Compound	Case	Functional	Remark	Atoms-in-molecules (AIM) charge on C in the ground state [e]	C Bader charge (core-hole state, incl. hole charge) [e]	Adsorbate Bader electron gain in the core-hole state (overstates charge transfer)	Range (max − min) of C 1s shifts over like atoms in the initial-state approximation [eV]
amorphous SiO2 with 4.1 OH per nm²	C atom (in a molecule with no bond to the surface; bonded to 3 H and N; one of 10 alike) of intact adsorbed Ta(NMe2)5, coverage 0.69 per nm²	r2SCAN on r2SCAN+rVV10 geometries	one small patch, and a learned potential made the glass; the surface is metastable, as it has a lower form; at best metastable, as a reacted form is lower	0.29	-0.74	0.05	0.66